Simulation summary

r2SCAN gives NaSiB3 (R-3m) an average surface energy of the equilibrium crystal shape of 1.67 J/m2, a proportion of the equilibrium particle surface occupied by the dominant facet type of 31 %, a Wulff shape flatness of 1.31, an elongation of the Wulff shape of 1, a Wadell sphericity of the Wulff polyhedron of 0.93 and a formation energy of a 5 nm nanoparticle of 0.006 eV atom⁻¹.
r2SCAN+rVV10 predicts that LiAlS2 (P-4m2) (face: (0 0 1)) has an average surface energy of the equilibrium crystal shape of 0.78 J/m2, a proportion of the equilibrium particle surface occupied by the dominant facet type of 52 %, a Wulff shape flatness of 1.2, an elongation of the Wulff shape of 1, a Wadell sphericity of the Wulff polyhedron of 0.93 and a formation energy of a 5 nm nanoparticle of -1.325 eV atom⁻¹.
r2SCAN predicts that Zr3Th3CN5 (Cm) has an average surface energy of the equilibrium crystal shape of 1.35 J/m2, a Wulff shape flatness of 1, an elongation of the Wulff shape of 1.03, a Wadell sphericity of the Wulff polyhedron of 0.81 and a formation energy of a 5 nm nanoparticle of -1.427 eV atom⁻¹.
r2SCAN+rVV10 gives GaTaW8Se6S12 (P63/mmc) an average surface energy of the equilibrium crystal shape of 0.37 J/m2, a proportion of the equilibrium particle surface occupied by the dominant facet type of 82 %, a Wulff shape flatness of 8.18 and an elongation of the Wulff shape of 1.
r2SCAN+rVV10 gives K2LaCo4Ge4 (I4/mmm) an average surface energy of the equilibrium crystal shape of 0.34 J/m2, a proportion of the equilibrium particle surface occupied by the dominant facet type of 78 %, a Wulff shape flatness of 7.4, an elongation of the Wulff shape of 1, a Wadell sphericity of the Wulff polyhedron of 0.52 and a formation energy of a 5 nm nanoparticle of -0.154 eV atom⁻¹.
r2SCAN+rVV10 gives ZnSe (P-3m1) an average surface energy of the equilibrium crystal shape of 0.13 J/m2, a Wulff shape flatness of 1, an elongation of the Wulff shape of 2.26, a Wadell sphericity of the Wulff polyhedron of 0.80 and a formation energy of a 5 nm nanoparticle of -0.557 eV atom⁻¹. Experiment gives ZnSe (F-43m) a surface energy of 0.6 J/m² ((110) face, fracture energy, fracture experiments).
r2SCAN predicts that ZnCd3Hf11Mg6KB30 (P31m) has an average surface energy of the equilibrium crystal shape of 0.68 J/m2, a proportion of the equilibrium particle surface occupied by the dominant facet type of 79 %, a Wulff shape flatness of 7.29, an elongation of the Wulff shape of 1, a Wadell sphericity of the Wulff polyhedron of 0.52 and a formation energy of a 5 nm nanoparticle of -0.551 eV atom⁻¹.
r2SCAN+rVV10 gives WTa8 (P-31m) (face: (2 2 1)) an average surface energy of the equilibrium crystal shape of 3.03 J/m2, a proportion of the equilibrium particle surface occupied by the dominant facet type of 38 %, a Wulff shape flatness of 1, an elongation of the Wulff shape of 1.02, a Wadell sphericity of the Wulff polyhedron of 0.95 and a formation energy of a 5 nm nanoparticle of 0.403 eV atom⁻¹.
r2SCAN+U gives Mo2O3 (Ia-3) an average surface energy of the equilibrium crystal shape of 1.28 J/m2, a Wulff shape flatness of 1, an elongation of the Wulff shape of 1, a Wadell sphericity of the Wulff polyhedron of 0.89 and a formation energy of a 5 nm nanoparticle of -1.706 eV atom⁻¹.
r2SCAN gives Ni4CaKP4 (P4/mmm) an average surface energy of the equilibrium crystal shape of 0.68 J/m2, a proportion of the equilibrium particle surface occupied by the dominant facet type of 33 %, a Wulff shape flatness of 2.07, an elongation of the Wulff shape of 1, a Wadell sphericity of the Wulff polyhedron of 0.87 and a formation energy of a 5 nm nanoparticle of -0.621 eV atom⁻¹.
r2SCAN gives Pr4Th6H6Se15 (P63/m) an average surface energy of the equilibrium crystal shape of 0.43 J/m2, a proportion of the equilibrium particle surface occupied by the dominant facet type of 83 %, a Wulff shape flatness of 1, an elongation of the Wulff shape of 2.8, a Wadell sphericity of the Wulff polyhedron of 0.79 and a formation energy of a 5 nm nanoparticle of -1.717 eV atom⁻¹.
r2SCAN+rVV10 predicts that Bi8Ni8Y10CsTe4 (Pm) has an average surface energy of the equilibrium crystal shape of 0.46 J/m2, a proportion of the equilibrium particle surface occupied by the dominant facet type of 71 %, a Wulff shape flatness of 4.64, an elongation of the Wulff shape of 1.01, a Wadell sphericity of the Wulff polyhedron of 0.63 and a formation energy of a 5 nm nanoparticle of -0.796 eV atom⁻¹.